Computed values

According to WC, zinc blende GeSi (F-43m, #216) (biaxially strained by -1.5% in the (001) plane) (remark: doubtful: the gap is so narrow that the bands may be inverted) has an electron band mass of 0.27 m_0.